r²SCAN+rVV10 predicts that CrSiSe3 (space group R-3) has an interlayer sliding barrier of 1.18 meV/Å² and a sliding energy barrier (higher value if there are two interlayer gaps) of 1.18 meV/Å².